First-principles data

[rev-vdW-DF2] RuCl3 adsorbed on Ru/Si-terminated CsCl-type RuSi(110) precovered with 14.4 Si per nm², 0.97 nm² cell (remark: the surface itself rearranges; the layer rearranges into a higher form than its reference, and a lower one may exist; an adsorbed state may be short-lived): nearest surface Si distance from adsorbate Ru = 2.29 Å, nearest surface Si distance from adsorbate Cl = 2.23 Å, maximum Ru-Cl bond length within the adsorbate = 2.62 Å